Computed values

When CaLaRh₂As₂ [Imm2] is calculated with r2SCAN, the rigidity modulus is 31.6 GPa, the Young's modulus E is 85.9 GPa, the transverse contraction ratio is 0.36, the ρ is 6.89 g cm⁻³, the bulk modulus is 100 GPa and the universal elastic anisotropy index is 0.23.